Computed values

1. W-Mo-Cr compound WMoCr (P4/nmm), (100) surface plane, film thickness 9.1 Å: mBEEF work function 4.0 eV